DFT results

With rev-vdW-DF2, we obtain for CH3NH2_ads → CH2NH2_ads + H_ads on silicon-terminated TiSi2(111) with the C54 structure (remark: the barrier may be too low, as DFT didn't follow the whole path) a C-H distance in the transition state (breaking bond) of 1.67 Å, a magnitude of the transition state's imaginary frequency (rigid slab) of 471 cm-1, a net Bader charge on the adsorbate in the transition state of -0.74 e and a zero-point correction to the forward barrier of -0.17 eV. Calculations on CCHCHCHCO* dissociation to CCHCCHCO* + H* at the (0001) surface of cobalt with rev-vdW-DF2 yield a C-H distance in the transition state (breaking bond) of 1.61 Å, a magnitude of the transition state's imaginary frequency (rigid slab) of 809 cm-1, a net Bader charge on the adsorbate in the transition state of -1.45 e and a zero-point correction to the forward barrier of -0.18 eV. Calculations on the reaction Ir(EtCp)(chd)* + O* → Ir(cyclo[CH2CHCHCHCHCH])(EtCp)* + OH* on Ir(211) (chd: 1,3-cyclohexadiene) with rev-vdW-DF2 (remark: a much lower path may exist) yield a C-H distance in the transition state (breaking bond) of 1.40 Å, a H-O distance in the transition state (forming bond) of 1.47 Å, a magnitude of the transition state's imaginary frequency (rigid slab) of 1210 cm-1, a net Bader charge on the adsorbate in the transition state of -0.71 e and a zero-point correction to the forward barrier of -0.15 eV. Calculations on CH2CN* → CHCN* + H* on the Al-terminated RuAl(100) surface with rev-vdW-DF2 yield a C-H distance in the transition state (breaking bond) of 1.53 Å, a magnitude of the transition state's imaginary frequency (rigid slab) of 1238 cm-1, a net Bader charge on the adsorbate in the transition state of -1.47 e and a zero-point correction to the forward barrier of -0.19 eV. With rev-vdW-DF2, we obtain for the reaction Rh(EtCp)(cod)* → Rh(cyclo[C(CHCH3)CHCHCHCH])(cod)* + H* on Rh(111) precovered with 1.3 (EtCp) per nm² (1.57 nm² cell, cod: 1,5-cyclooctadiene) a C-H distance in the transition state (breaking bond) of 1.43 Å, a magnitude of the transition state's imaginary frequency (rigid slab) of 797 cm-1, a net Bader charge on the adsorbate in the transition state of 0.00 e and a zero-point correction to the forward barrier of -0.18 eV. Calculations on the reaction CH2CHCHCH2* → CH2CHCCH2* + H* on Ru(10-15) with rev-vdW-DF2 yield a C-H distance in the transition state (breaking bond) of 1.63 Å, a magnitude of the transition state's imaginary frequency (rigid slab) of 827 cm-1, a net Bader charge on the adsorbate in the transition state of -0.62 e and a zero-point correction to the forward barrier of -0.20 eV. With rev-vdW-DF2, we obtain for CH3C(O)2CHC(CH3)O* dissociation to CH3C(O)2CHC(CH2)O* + H* at the (111) surface of molybdenum a C-H distance in the transition state (breaking bond) of 1.48 Å, a magnitude of the transition state's imaginary frequency (rigid slab) of 935 cm-1, a net Bader charge on the adsorbate in the transition state of -2.15 e and a zero-point correction to the forward barrier of -0.11 eV. With rev-vdW-DF2, we obtain for the reaction C6H6* → cyclo[CCHCHCHCHCH]* + H* on Ru/Si-terminated CsCl-type RuSi(110) (remark: the barrier may be too low, as DFT didn't follow the whole path) a C-H distance in the transition state (breaking bond) of 1.76 Å, a magnitude of the transition state's imaginary frequency (rigid slab) of 544 cm-1, a net Bader charge on the adsorbate in the transition state of -0.23 e and a zero-point correction to the forward barrier of -0.17 eV. With rev-vdW-DF2, we obtain for CH3CH(CH3)O* dissociation to CH3C(CH3)O* + H* at the (110) surface of tungsten a C-H distance in the transition state (breaking bond) of 1.56 Å, a magnitude of the transition state's imaginary frequency (rigid slab) of 1004 cm-1, a net Bader charge on the adsorbate in the transition state of -0.81 e and a zero-point correction to the forward barrier of -0.19 eV. Calculations on the reaction CH3CH(CH2)NCHCHNCH(CH3)CH3(a) → CH3CH(CH3)NCHCHNC(CH2)CH3(a) + H(a) on δ-Ni2Si(100), Ni termination, b < a < c axis convention with rev-vdW-DF2 yield a C-H distance in the transition state (breaking bond) of 1.59 Å, a magnitude of the transition state's imaginary frequency (rigid slab) of 762 cm-1, a net Bader charge on the adsorbate in the transition state of -1.16 e and a zero-point correction to the forward barrier of -0.17 eV. With rev-vdW-DF2, we obtain for CCCHO* dissociation to CCCO* + H* at the (111) surface of copper a C-H distance in the transition state (breaking bond) of 1.69 Å, a magnitude of the transition state's imaginary frequency (rigid slab) of 761 cm-1, a net Bader charge on the adsorbate in the transition state of -0.71 e and a zero-point correction to the forward barrier of -0.18 eV. With rev-vdW-DF2, we obtain for Ir(CH2CHCH2)3(ads) → Ir(CH2CHCH2)2(CH2CCH2)(ads) + H(ads) on Si-terminated IrSi(011) (axes b < a < c) a C-H distance in the transition state (breaking bond) of 1.75 Å, a magnitude of the transition state's imaginary frequency (rigid slab) of 423 cm-1, a net Bader charge on the adsorbate in the transition state of -0.50 e and a zero-point correction to the forward barrier of -0.18 eV. Calculations on the reaction cyclo[CCHCHCHCH]* → cyclo[CCCHCHCH]* + H* on Co/Si-terminated CoSi(100) with rev-vdW-DF2 yield a C-H distance in the transition state (breaking bond) of 1.80 Å, a magnitude of the transition state's imaginary frequency (rigid slab) of 542 cm-1, a net Bader charge on the adsorbate in the transition state of -1.73 e and a zero-point correction to the forward barrier of -0.20 eV. With rev-vdW-DF2, we obtain for the reaction Ni(iPr-dad)2* → Ni(CH3CH(CH3)NCHCHNC(CH3)CH3)(iPr-dad)* + H* on Al/Ni-terminated NiAl(110) precovered with 12.2 Al per nm² (1.64 nm² cell, iPr-dad: 1,4-diisopropyl-1,4-diazabutadiene) a C-H distance in the transition state (breaking bond) of 1.80 Å, a magnitude of the transition state's imaginary frequency (rigid slab) of 191 cm-1, a net Bader charge on the adsorbate in the transition state of -0.81 e and a zero-point correction to the forward barrier of -0.14 eV. With rev-vdW-DF2, we obtain for the reaction Ir(Cp)* → Ir(cyclo[CCHCHCHCH])* + H* on Al/Ir-terminated IrAl(110) a C-H distance in the transition state (breaking bond) of 1.41 Å, a magnitude of the transition state's imaginary frequency (rigid slab) of 734 cm-1, a net Bader charge on the adsorbate in the transition state of -0.60 e and a zero-point correction to the forward barrier of -0.15 eV. With rev-vdW-DF2, we obtain for the reaction MoH2Cp2* → MoH2(cyclo[CCHCHCHCH])(Cp)* + H* on Si-terminated tetragonal MoSi2(112) precovered with 15.7 Si per nm² (A = 1.65 nm²) (remark: the barrier may be far too high, as the path may not begin at the reactant's lowest pose; the surface itself rearranges; the layer rearranges into a lower form than its reference; the search may have missed a lower arrangement of the layer; the layer is metastable) a C-H distance in the transition state (breaking bond) of 1.46 Å, a magnitude of the transition state's imaginary frequency (rigid slab) of 1024 cm-1, a net Bader charge on the adsorbate in the transition state of -0.77 e and a zero-point correction to the forward barrier of -0.28 eV.